Formula & Space group & Functional & Electronic density of states near the Fermi level (within about 0.2 eV) [states/eV per atom] & Near-E$_F$ spin polarization [%] & Highest spin moment of any atom [μ_B] \\
\hline
PtNi$_2$Co$_3$ & No. 123 & BEEF-vdW & 1.348 & -76.88 & 1.804 \\